{"formula": "reaction Rh(CH2CHCHCH2)(Cp)* → Rh(CH2CHCCH2)(Cp)* + H* on Rh(211) precovered with 7.9 NH per nm²", "case": "simulation cell of 1.78 nm² in the surface plane", "xc": "harmonic transition-state theory on rev-vdW-DF2", "remark": "this method missed its lab check on clean surfaces' barriers; may be too fast, as any rise to the separated fragments isn't counted", "log10(kf/s⁻¹) at 200 °C": 6.3, "log10(kf/s⁻¹) at 300 °C": 7.3, "log10(kf/s⁻¹) at 400 °C": 8.1, "log10 of the probability of reaction per impinging gas molecule at 300 °C, provided the layer does not block it": -2.2}
{"formula": "conversion of adsorbed CH₃CH₂OH to adsorbed CH₃CH₂O plus adsorbed hydrogen on Ru(0001) covered beforehand by 0.6 p-cymene per nm²", "case": "1.59 nm² cell, cymene: p-cymene", "xc": "harmonic transition-state theory on rev-vdW-DF2", "remark": "this method missed its lab check on clean surfaces' barriers", "log10(kf/s⁻¹) at 200 °C": 9.7, "log10(kf/s⁻¹) at 300 °C": 10.3, "log10(kf/s⁻¹) at 400 °C": 10.7, "log10 of the reverse rate coefficient in s⁻¹ per surface site at 300 °C, for unit coverages of the reacting species": 3.6}